{"compound": "intermediate in the aqueous cleavage of the Ga-N bond of [Ga(OH)3-NH2]⁻ (a cluster model of GaN in an alkali) by F⁻", "system": "3 further explicit waters, etchant at 1 mol/L, a path on which the metal first binds the new group; at this point: with the bond whole and a new group other than water on the metal", "method": "ωB97M-V/SMD//B3LYP-D4", "remark": "continuum solvation is poor at so high a charge", "Ga(central)–N(leaving) Wiberg index": 0.38, "IAO atomic charge at the Ga centre [e]": 1.29, "leaving-nitrogen IAO charge [e]": -0.79, "Wiberg bond index of the newly formed Ga–F bond": 0.43}
{"compound": "amorphous SiO2 with 4.1 OH per nm²", "system": "band of the wag of SiH2 bonded to I and O (one mode per cell) at the reacting site after the step O-H* + SiH2I2 → O-SiH2I* + HI, 1.5 nm² cell", "method": "r2SCAN+rVV10", "remark": "one small patch, and a learned potential made the glass; the product may have lower forms", "relative contribution of the named vibration to the band [%]": 80}
{"compound": "monoclinic (P21/c) HfO2 with Sc on 3.12% of the cation sites and Nb on 3.12% of the cation sites", "system": "stress-free, one quasi-random Hf30ScNbO64 cell", "method": "HSE06 on r2SCAN+rVV10 geometries", "remark": "not checked against measurements", "E − E_Pca2_1 [meV per formula unit]": -69.6}
{"compound": "Mg + Au system (two neutral atoms in free space)", "system": "lowest-lying state found, central collision (b = 0), energy in the centre-of-mass frame", "method": "scalar-relativistic MP2", "remark": "not checked against measurements", "distance of closest approach r0 at E = 1 eV [angstrom]": 1.855, "distance of closest approach r0 at E = 3 eV [angstrom]": 1.747, "distance of closest approach r0 at E = 10 eV [angstrom]": 1.547, "distance of closest approach r0 at E = 30 eV [angstrom]": 1.312, "distance of closest approach r0 at E = 100 eV [angstrom]": 1.041, "distance of closest approach r0 at E = 300 eV [angstrom]": 0.791}